{"formula": "LaMg2Ni9", "sg": "R-3m", "case": "ε_biax = -0.5% in the (0001) plane", "xc": "optB88-vdW", "density of states within about 0.4 eV of the Fermi level [states/eV per atom]": 0.989, "largest spin moment on one atom [μB]": 0.202}